When Tc_Si in beta-Si₃N₄ (No. 176) (charge 0, spin 1/2, about Cs symmetry, nucleus: Tc with 4 N at 1.87 to 2.02 Å, part of the defect and with the most spin) is calculated with HSE06 (remark: transition-metal guests' couplings missed their lab check; the orbital term is left out, and may be large), the smallest-magnitude principal value of the ⁹⁹Tc hyperfine tensor is -183 MHz, the middle-magnitude principal component of the technetium-99 hyperfine interaction is -186 MHz, the principal value of A(⁹⁹Tc) largest in magnitude is -567 MHz and the core-polarization contribution to the ⁹⁹Tc isotropic hyperfine coupling is -69.8 MHz.